Crystal & Symmetry & Case & Method & Remark & Result \\
\hline
Ba3SrNb2O9 & P-3m1 & - & B3PW91 & - & theoretical largest spacing between adjacent energy levels near the Fermi level 4.882 eV; theoretical gap between the highest occupied and lowest unoccupied levels 4.882 eV \\
ordered Ba0.8Ca0.2Te & R-3m & (11-20) slab, 9.6-Å-thick slab & HSE & - & surface energy σ 0.51 J/m^2 \\
Sr2Pd2Si3Ge3 & C2 & - & PET-MAD-S 1.6 (machine-learned potential) & - & volume per atom 19.5 Å³/atom \\
Ti3Zn2O & - & (001) film, about 8 Å thick (on the ordered crystal's own axes), with Hf for the outermost Ti & GGA-PBEsol & - & magnetic moment per atom 0.02 μB/atom \\
Hf4NbN5 & I4/m & (001) slab, 9.0-Å-thick slab & GAM & doubtful: it includes the strain energy of another functional's geometry & surface energy σ 1.15 J/m^2 \\
Mg2CdZnS4 & Cm & - & GGA-PBEsol & - & volume per atom 22.2 Å³/atom \\
LiZrRhSn & F-43m & (110) slab, 9.0-Å-thick slab & r²SCAN & doubtful: the gap is so narrow that the bands may be crossed or inverted & theoretical direct gap Eg,dir 0.050 eV \\
Ru2PtAl3 & P4/mmm & (101) slab, 11.4-Å-thick slab & GGA-PBEsol & doubtful & density of states within about 0.2 eV of the Fermi energy 0.517 states/eV per atom \\
Au5Ag4Ge & P4/mmm & (110) slab, 8.2-Å-thick slab & HSE & - & theoretical Eg 0.00 eV \\
Au2AgAlTe4 & I-42m & neutral Au-on-Te antisite, 32-atom cell, from the pure elements & GGA-PBEsol & - & E_f 1.49 eV \\
Ba2Pd6GeAs & R-3m & (11-20) slab, 6.7-Å-thick slab & HSE & - & density of states within about 0.2 eV of the Fermi energy 0.304 states/eV per atom \\
Au8Cu7Mo & I4/mmm & middle dopant–dopant configuration & r²SCAN & - & a-axis length 9.089 Å; unit cell dimension c 11.53 Å; minimum Mo–Mo separation 2.314 Å \\
Ba2TiS3Se & Immm & (010) slab, 4.9-Å-thick slab & GGA-PBEsol & - & surface energy σ 0.32 J/m^2 \\
W2SnS4Se2 & Cm & atomically thin sheet, 2-layer & r²SCAN+D3(BJ) & doubtful & IP 5.67 eV \\
LaPdNiSb2 & P4/nmm & (100) slab, 6.8-Å-thick slab & HSE & - & theoretical Eg 0.00 eV \\
Rh2PtIn & I4/mmm & (100) surface, 6.0 Å film & HSE & - & workfunction 4.87 eV \\
YScAgZn & F-43m & - & TASK & - & density of states within about 0.2 eV of the Fermi energy 0.605 states/eV per atom; avg. Fermi velocity vF 5.066 10⁵ m/s \\
TaW3S5Se3 & Pm & neutral sulfur vacancy defect (site 5 of 5), periodic cell with 24 atoms & SOGGA & doubtful: the average over energy may be far from the value at the Fermi level itself, and can even change the other way & density of states within about 0.4 eV of the Fermi energy 0.163 states/eV per atom \\
SrGeP2O8 & C2/c & neutral interstitial hydrogen, supercell size: 48 atoms, reference: pure elements & GGA-PBEsol & - & E_f 1.70 eV \\
NaCl-type indium(III) arsenide & - & - & GGA-PBEsol & - & density of states within about 0.4 eV of the Fermi energy 0.523 states/eV per atom \\
MoPd4 & R-3m & (10-11) slab, 7.1-Å-thick slab & GGA-PBEsol & doubtful & density of states within about 0.2 eV of the Fermi energy 1.481 states/eV per atom \\
In3GaP2Sb2 & R3m & (11-20) slab, 6.5-Å-thick slab & r²SCAN+D3(BJ)-ATM & - & theoretical direct gap Eg,dir 0.830 eV \\
Sc2IrInO8 & Cmmm & neutral oxygen vacancy defect (next to 1 Ir), periodic cell with 24 atoms & r²SCAN+D3(BJ)-ATM & - & density of states within about 0.4 eV of the Fermi energy 0.455 states/eV per atom \\
Ga5AlN6 & Pmm2 & neutral aluminum vacancy defect, supercell size: 48 atoms, reference: pure elements & MACE-MPA-0 (machine-learned potential) & - & E_f 7.85 eV \\
K2HSBr & P21/m & (010) slab, 14.4-Å-thick slab & HSE12s & - & EA 1.51 eV \\
InAl5P3As3 & P3m1 & neutral In-on-Al antisite (site 3 of 5), 36-atom cell, from the pure elements & GGA-PBEsol & - & E_f 1.04 eV \\
TaMoSi2C4 & P3m1 & (11-20) slab, 4.7-Å-thick slab & GGA-PBEsol & - & workfunction 4.84 eV \\
RbLi2F3 & I4/mmm & (100) slab, 9.6-Å-thick slab & HSE & - & surface energy σ 0.38 J/m^2 \\
RbAg2Cl3 & Immm & - & GGA-PBEsol & - & transverse elastic wave velocity in the polycrystal 1.329 km s⁻¹; Debye temperature derived from elastic moduli 151.1 K \\
monocalcium aluminate & P21/m & aluminum-site rhenium (site 1 of 2), 1 in every 8 substituted & GAM & doubtful: it includes the strain energy of another functional's geometry & ΔE_sub 6.43 eV \\
delafossite silver aluminum oxide & R-3m & (10-10) slab, 5.0-Å-thick slab & r²SCAN & - & surface energy σ 1.73 J/m^2 \\
NiCu4Al2 & R3m & (11-20) slab, 5.3-Å-thick slab & EV93 & - & theoretical Eg 0.00 eV \\